DFT results

When the Fe(i) defect in wurtzite gallium mononitride in #186 (net spin 5 μB at charge +3 and 4 μB at charge +2) is calculated with hybrid DFT (HSE06), the total mass-weighted distortion ΔQ (+3/+2) is 1.62 amu^½ Å and the maximum ionic displacement between the +3 and +2 charge states is 0.14 Å.
When the O(i) defect in monoclinic zirconium(IV) oxide in #14 (net spin 0 μB at charge +2 and 1 μB at charge +1) is calculated with HISS (remark: one charge is never the lowest (negative U)), the total mass-weighted distortion ΔQ (+2/+1) is 4.46 amu^½ Å and the maximum ionic displacement between the +2 and +1 charge states is 0.59 Å.